{"formula": "Ba2ZnO3", "sg": "C2/c", "case": "Sc substituting for Ba (site 2 of 2), 1 in 8", "xc": "PBEsol", "energy of substitution [eV]": 0.34}